Computed values

Within DD-PBE0 on HSE06 geometries, the (N_O–N_O) defect complex in alpha-Al2O3 (charge +2, spin 1, about C1 symmetry, nucleus: Al with 5 O at 1.85 to 1.97 Å and 1 N at 2.01 Å, 2.79 Å from the atom with the most spin) (remark: the isotropic part lacks core polarization) is found to have an isotropic ²⁷Al hyperfine coupling a of 27.4 MHz and an axial ²⁷Al hyperfine coupling b (A∥ = a + 2b) of 4.14 MHz.